{"formula": "hexagonal DyO3H3(10-10) surface", "case": "against: GaAs", "xc": "r²SCAN+rVV10", "remark": "4f levels left out", "semilocal ionisation energy [eV]": 5.81, "semilocal electron affinity [eV]": 1.52}
{"formula": "PuB6O12(0001) surface", "sg": "R-3, rhombohedral", "xc": "r²SCAN+rVV10", "semilocal ionisation energy [eV]": 7.23, "semilocal electron affinity [eV]": 6.34}
{"formula": "PbTiSnO6", "sg": "Pca21", "case": "(130) surface", "xc": "r²SCAN+rVV10", "semilocal ionisation energy [eV]": 7.68, "semilocal electron affinity [eV]": 6.02}
{"formula": "GeWO4(100) surface", "sg": "C2/m, monoclinic", "case": "against: TiO2", "xc": "r²SCAN+rVV10", "semilocal ionisation energy [eV]": 4.19, "semilocal electron affinity [eV]": 3.97}
{"formula": "W2InRbO8(100) surface", "sg": "P2/c, monoclinic", "xc": "r²SCAN+rVV10", "semilocal ionisation energy [eV]": 3.29, "semilocal electron affinity [eV]": -0.34}
{"formula": "V2O5(110) surface", "sg": "P4_2/m, tetragonal", "xc": "r²SCAN+rVV10", "semilocal ionisation energy [eV]": 8.59, "semilocal electron affinity [eV]": 6.93, "lab value": "V2O5 (Pmmn): electron affinity = 6.46 eV"}
{"formula": "AlP(100) surface", "sg": "Pbca, orthorhombic", "case": "against: water", "xc": "r²SCAN+rVV10", "semilocal ionisation energy [eV]": 5.84, "semilocal electron affinity [eV]": 3.52}
{"formula": "GeMoO5(001) surface", "sg": "P4/n, tetragonal", "xc": "r²SCAN+rVV10", "semilocal ionisation energy [eV]": 8.99, "semilocal electron affinity [eV]": 6.16}
{"formula": "HfLa6PbO12(10-11) surface", "sg": "R-3, rhombohedral", "xc": "r²SCAN+rVV10", "remark": "about 0.7 eV more on a face of like energy", "semilocal ionisation energy [eV]": 3.95, "semilocal electron affinity [eV]": 0.78}
{"formula": "SrSiO3(100) surface", "sg": "Cmcm, orthorhombic", "xc": "r²SCAN+rVV10", "semilocal ionisation energy [eV]": 6.30, "semilocal electron affinity [eV]": 1.09}
{"formula": "CdLi2SiS4(001) surface", "sg": "I-42m, tetragonal", "xc": "r²SCAN+rVV10", "semilocal ionisation energy [eV]": 6.97, "semilocal electron affinity [eV]": 5.15}
{"formula": "WMg3N4(010) surface", "sg": "Pmn2_1, orthorhombic", "xc": "r²SCAN+rVV10", "semilocal ionisation energy [eV]": 5.17, "semilocal electron affinity [eV]": 1.05}
{"formula": "AgY2KO4(0001) surface", "sg": "P-3m1, trigonal", "case": "against: InP", "xc": "r2SCAN", "remark": "about 3.5 eV more on a face of like energy", "semilocal ionisation energy [eV]": 1.04, "semilocal electron affinity [eV]": -2.30}
{"formula": "Hg2H3F3O2(001) surface", "sg": "P2_1, monoclinic", "xc": "r²SCAN+rVV10", "semilocal ionisation energy [eV]": 8.27, "semilocal electron affinity [eV]": 6.44}
{"formula": "Cs2GeAs2", "sg": "Ibam", "case": "(010) surface", "xc": "r²SCAN+rVV10", "remark": "about 0.5 eV less on a face of like energy", "semilocal ionisation energy [eV]": 2.43, "semilocal electron affinity [eV]": 1.33}
{"formula": "As2OS2", "sg": "P21/c", "case": "(010) surface, against: water", "xc": "r²SCAN+rVV10", "semilocal ionisation energy [eV]": 6.01, "semilocal electron affinity [eV]": 3.48}